r2SCAN run on β-Si3N4 in P63/m, C on N's site next to Ge on Si's site, charge +1, on the N site with 3 Si at 1.73 Å, atom: N with 2 Si at 1.72 to 1.73 Å and 1 Ge at 1.82 Å, 1.8 Å from the defect finished: N Bader charge q (ground state) = -2.08 e, Δq_Bader(N) relative to the pristine bulk = 0.25 e